Computed values

V2AlC (P63/mmc), interstitial Ag by r2SCAN meta-GGA (remark: not checked against measurements) => solution energy (against bulk Ag) 3.97 eV
fluorinated rutile SnO2(110) (9.3 F/nm²), reaction Sn* + 4 F* + 4 iPrOH(g) → Sn vacancy + Sn(OiPr)4(g) + 4 HF(g) at a top Sn atom (originally bonded to 5 O and 1 F), 1.29 nm² supercell by r2SCAN+rVV10 (remark: this method missed its lab check on which materials etch; sensitive to the slab's thickness) => overall reaction energy per atom removed 6.95 eV
Si(CH3)3Cl(ads) on clean Ni(100), adsorbed without dissociation, 1.04/nm² by rev-vdW-DF2 (remark: at best metastable, as a reacted form is lower in r2SCAN+rVV10) => shortest bond from adsorbate Cl to surface Ni 2.36 Å
HfZrO4 (Pc), Al on Zr's site next to W on Hf's site, polar orthorhombic phase, Hf and Zr in alternate (001) planes, charge -3, spin 1, about C1 symmetry, nucleus: Zr with 7 O at 2.04 to 2.29 Å, 3.44 Å from the atom with the most spin by DD-PBE0 on HSE06 geometries => net spin on the atom (in its Voronoi cell) 0.011 electrons